r2SCAN+rVV10 predicts that a surface As atom (bonded to 2 Ga, and to O of the adsorbate; 0.2 Å above the adsorbate-free surface's top heavy atom) beside intact adsorbed RuO4 on pristine GaAs (110) facet (coverage 0.74 per nm²) (remark: partly dissociated, with a bond stretched by over 18%; a bond of the surface opens) has a smallest bond length d(As–Ga) of 2.45 Å, a length of the longest arsenic–gallium bond of 2.51 Å and a d(As–O_ads) of 1.87 Å.